Computed values

monoclinic Ga₈Te₅Se₃ (space group Pm), Pm ordering, 47% unlike pairs by HSE06+D3 -> ΔE relative to the Pm ordered structure (36% unlike pairs) -6.171 meV per atom